Simulation summary

PdV2Te6 [C2/m]; r2SCAN+rVV10; logarithmic volume derivative of the magnetic moment 0.44; B 33.3 GPa
VMnGe [Pnma]; r²SCAN; logarithmic volume derivative of the magnetic moment 2.26; B 88.7 GPa
TaCoIrAl [F-43m]; r²SCAN; logarithmic volume derivative of the magnetic moment 0.19; B 234 GPa
CrRhAs [P-62m]; r²SCAN; logarithmic volume derivative of the magnetic moment 0.53; B 159 GPa